Computed values

| Compound | Space group | Functional | Drude plasma frequency [eV] | vF,rms [×10⁵ m/s] | Resistivity–mean free path product (ρλ) [×10⁻¹⁶ Ω m²] | Minimum plasma frequency [eV] | Largest principal plasma frequency [eV] | Resistivity × MFP along the best axis [×10⁻¹⁶ Ω m²] |
|---|---|---|---|---|---|---|---|---|
| WMoC | P21/c | r²SCAN | 4.63 | 4.52 | 11.1 | 4.06 | 4.90 | 9.94 |